Computed values

θ-Al2O3 [C2/m], Hf on Al's site next to Si on Al's site, charge +1, spin 1/2, on the Al site with 4 O at a mean 1.77 Å and the Al site with 6 O at a mean 1.93 Å, about Cs symmetry, nucleus: Al with 6 O at 1.84 to 2.01 Å, 4.38 Å from the atom with the most spin by DD-PBE0 on HSE06 geometries (remark: this charge is never the stable one; the isotropic part lacks core polarization) => ²⁷Al Fermi contact coupling A<sub>iso</sub> 28.9 MHz, b(²⁷Al) = (A<sub>∥</sub> − A<sub>iso</sub>)/2 1.42 MHz
wurtzite AlN, interstitial N neighboring a Sc dopant on an Al site, charge 0, spin 1/2, about Cs symmetry, nucleus: Al with 4 N at 1.87 to 1.90 Å, 4.57 Å from the atom with the most spin, mean of 2 alike by HSE06 (remark: rough, as it's sensitive to the k-mesh; the isotropic part lacks core polarization) => ²⁷Al Fermi contact coupling A<sub>iso</sub> 4.44 MHz, b(²⁷Al) = (A<sub>∥</sub> − A<sub>iso</sub>)/2 0.35 MHz